SnO₂ (No. 154), (0001) surface plane, 10.4 Å film; PBEsol+D3; valence band maximum below the vacuum level: 7.34 eV; vs experimental value: SnO2 (P42/mnm): ionisation energy = 8.6 eV
BiBr₃ (No. 12), 2D form, 1 layer; PBE+D3(BJ); formation energy from the elements: -0.92 eV atom⁻¹
fcc Ir (Fm-3m); BLYP; density of states N(E) averaged over approximately EF ± 0.2 eV: 0.984 states/eV per atom; ⟨vF⟩: 7.553 10⁵ m/s
ZrTaNb₂N₄ (No. 156), (11-20) surface plane, 7.5 Å film; PBE; density of states N(E) averaged over approximately EF ± 0.2 eV: 0.621 states/eV per atom
MgTe₃ (No. 113), (100) surface plane, 11.7 Å film; PBEsol (remark: doubtful: the cells may differ in a second way, such as a distortion that only some of them made, so their differences needn't come from the stated change); mean nearest-neighbour (NN) spacing: 2.848 Å; vertical distance between the film's topmost and bottommost nuclei: 10.05 Å; minimum nearest-neighbour distance: 2.803 Å
3C-GaP, substitutional Mg on the Ga site, 25% Mg; PBEsol (remark: doubtful); total magnetic moment per cell: 0.311 μB; max. atomic spin moment ms: 0.035 μB
PbGe (No. 216), (110) surface plane, 9.1 Å film; PBE (remark: doubtful); density of states N(E) averaged over approximately EF ± 0.2 eV: 0.194 states/eV per atom
PtNiGeSi (P21/m), (010) surface, 5.3 Å film; PBEsol (remark: doubtful: the cell's symmetry or starting geometry may have kept it from a lower structure); density of states N(E) averaged over approximately EF ± 0.2 eV: 0.569 states/eV per atom
Cu₃TaSeS₃ (No. 160); PBEsol; density: 5.576 g/cc; mean nearest-neighbour (NN) spacing: 2.325 Å; unit cell dimension a: 7.794 Å; lattice parameter c: 9.284 Å; avg. distance from S to its 4 NNs: 2.318 Å; avg. distance from Se to its 4 NNs: 2.459 Å
ZrNF (No. 216), (110) surface plane, 3.6 Å film; SevenNet-0+D3(BJ) (machine-learned potential); surface formation energy: 0.73 J m⁻²
In₃P₂Sb (No. 156), (11-20) surface plane, 4.3 Å film; PBEsol; valence band maximum below the vacuum level: 5.18 eV
Na₄SiGeS₆ (No. 8); SevenNet-l3i5 (machine-learned potential); B0: 25 GPa
Fe₂Co₃Al (No. 123); PBE; lowest ω_opt(Γ) (< 0 if imaginary): 145.0 cm⁻¹
Ga₂Te₂ClI (No. 10), 2D form, 2 layers; HSE06@PBE; calculated bandgap energy: 2.44 eV
MnZnTe₂ (No. 160); LDA (remark: not the ground state; doubtful: the moment doesn't fit the electron count, so bands are partly filled on this k-mesh); max. atomic spin moment ms: 4.567 μB
ScVC₂ (No. 166); LDA; density of states N(E) averaged over approximately EF ± 0.4 eV: 0.265 states/eV per atom
MoReS₂Te₂ (No. 8), 2D form, 1 layer; PBE+rVV10L; density of states N(E) averaged over approximately EF ± 0.2 eV: 0.440 states/eV per atom
NaLiNb₂O₆ (No. 146); PBEsol; Debye temperature from elastic constants: 519.6 K
MgSnGeSiN4 (P1); PBE; avg. distance from Sn to its 4 NNs: 2.362 Å
Mn₂PAs (No. 26), (010) surface plane, 5.9 Å film; PBEsol; density of states N(E) averaged over approximately EF ± 0.2 eV: 0.836 states/eV per atom; spin polarization near EF: 5.65 %; max. atomic spin moment ms: 2.607 μB
Zr₂MoWTe₁₆ (No. 97); PBE (remark: doubtful: it includes the strain energy of another functional's geometry); energy of mixing ΔE_mix (reference states: ZrWTe₈ and ZrMoTe₈, both in space group P422): -0.350 meV atom⁻¹
In2O3 (Pbcn), neutral Li interstitial, 40-atom cell; r2SCAN; greatest distance moved by any host atom: 0.410 Å
3R-MoSSe (R3m), sheet, 2 layers; PBE+D3(BJ) (remark: doubtful); CBM depth below vacuum: 3.60 eV
Ga₃PAsSb (No. 8); PBEsol; B0: 67 GPa
CdHgZn₂S₄ (No. 8), (010) surface plane, 3.9 Å film; PBEsol; mean nearest-neighbour (NN) spacing: 2.296 Å; vertical distance between the film's topmost and bottommost nuclei: 2.617 Å; minimum nearest-neighbour distance: 2.238 Å
L10 NiCu, (110) surface plane, 14.0 Å film; PW91 (remark: doubtful); density of states N(E) averaged over approximately EF ± 0.2 eV: 1.276 states/eV per atom
Hf₈Al₃Ge (No. 89); PBEsol; volume per atom: 19.5 Å^3/atom
SrCa₃Sc₂Ru₂O₁₂ (No. 146); SevenNet-l3i5 (machine-learned potential); B0: 142 GPa
Mg3ZnS3Se (Pmm2); TASK; conduction-band effective mass: 0.33 m₀
1T-PtSe₂, 2D form, 2 layers; LDA; CBM depth below vacuum: 4.91 eV
KHS (No. 11), (110) surface plane, 9.5 Å film; PBEsol; calculated bandgap energy: 3.20 eV
BeZn2S2Se (Imm2), (010) surface, 11.1 Å film; MACE-MPA-0 (machine-learned potential); surface formation energy: 0.45 J m⁻²